protonolysis reaction BBr2NH2(g) + NH3(g) → BBr(NH2)2(g) + HBr(g)
functional: ωB97X-D3(BJ)
length of the reacting B–Br bond in the first reactant: 1.92 Å
Mayer bond order of the reacting B-Br bond in the first reactant: 1.26
Hirshfeld partial charge on the B atom of the first reactant: 0.13 e
bond distance d(H–N) (reactant 2, reacting bond): 1.01 Å
BO_Mayer(H–N) of the reacting bond in reactant 2: 1.00

intermediate formed when TaHBr4 undergoes gas-phase ligand exchange with BH3 to yield TaH2Br3 and BH2Br, singlet state, old and new bonds both present
functional: ωB97X-D3(BJ)
B-Br internuclear distance for the bond formed in going from reactants to products: 2.04 Å
Mayer bond order (MBO) of the B–Br bond created during the reaction: 0.90